First-principles data

## Li2CuSb (F-43m), (1 1 0)-oriented surface
r²SCAN+rVV10 results
ionization potential: 3.37 eV

## Er2CuGe4O12 (P-1), (0 1 0)-oriented surface
DFT (r2SCAN) results
remark: 4f levels left out
ionization potential: 7.68 eV

## Ra3Sb4 (Fdd2), (1 0 0)-oriented surface
r²SCAN+rVV10 results
ionization potential: 3.18 eV

## KInTe2 (I4/mcm), (100) surface
r²SCAN+rVV10 results
ionization potential: 5.63 eV

## Ba3SrNb2O9 (P-3m1), (10-12)-oriented surface
DFT (r2SCAN) results
ionization potential: 5.13 eV

## CdSnF6 (R-3), (01-12)-oriented surface
r²SCAN+rVV10 results
ionization potential: 10.13 eV

## Na2B2Se7 (C2/c), (1 1 -1)-oriented surface
DFT (r2SCAN) results
ionization potential: 5.11 eV

## Sn2Sb2Te5 (P-3m1), (0001) surface
r²SCAN+rVV10 results
ionization potential: 4.92 eV

## Ba2SrTi2O7 (I4/mmm), (0 0 1)-oriented surface
r²SCAN+rVV10 results
ionization potential: 3.41 eV

## K2Bi8Se13 (C2/m), (2 0 -1)-oriented surface
DFT (r2SCAN) results
ionization potential: 5.22 eV

## SrZnAsF (P4/nmm), (102) surface
DFT (r2SCAN) results
ionization potential: 3.55 eV

## Ba8La15TiO32 (C2/m), (2 0 -1)-oriented surface
DFT (r2SCAN) results
ionization potential: 2.23 eV